Calculated properties

orthorhombic CaIn2O4 in Cmcm, O-site N (next to 2 Ca and 3 In), substitution level 1/16 | AM05 | net spin moment of the cell: 1 μB | largest spin moment on one atom: 0.589 μB
tetragonal MnFeCo2 in P4/mmm, Fe-site Ru, substitution level 1/8 | DFT (PBEsol) (remark: doubtful: two programs disagree under PBEsol) | net spin moment of the cell: 69.55 μB
ilmenite-type LiNbO3, Nb-site Ir, substitution level 1/8 | DFT (r2SCAN) | net spin moment of the cell: 2 μB
orthorhombic BaPdCl4 in Pbcn, Pd-site Sb, substitution level 1/4 | DFT (PBEsol) | net spin moment of the cell: 1 μB | largest spin moment on one atom: 0.575 μB